First-principles data

We ran PET-OMAD-S (machine-learned potential) on ZrCs2Cl4Br2 (No. 12) and found that its formation energy per atom is -1.97 eV per atom.

When Zn2MgSrSi2 (No. 164) is calculated with DFT-HSE06, the formation energy per atom is -0.25 eV per atom.